formula & space group & functional & result \\
\hline
UOs2Zn20 & Fd-3m & r2SCAN & NN Os–Zn separation 2.50 Å; nearest-neighbour Zn–Zn distance 2.62 Å; NN U–Zn separation 3.06 Å \\
ReTeS & F-43m & r2SCAN & ratio of bulk modulus to shear modulus 1.65; longitudinal acoustic velocity 4.06 km s⁻¹; speed of sound (transverse waves) 2.35 km s⁻¹; vm 2.61 km s⁻¹; θ_Debye 278 K; minimum lattice thermal conductivity 0.63 W m-1 K-1 \\